HISS run on monoclinic HfO2 (P21/c), Rh on Hf's site, net spin 0 μB at charge -1 and 1 μB at charge -2 (remark: the carrier changes its orbital on the way; the host also self-traps holes; such barriers missed their lab check, and real ones can be far lower) finished: classical hole capture barrier at charge -2 from the configuration coordinate diagram = 2.18 eV, non-radiative hole-capture barrier by Marcus theory, starting from charge state -2 = 1.67 eV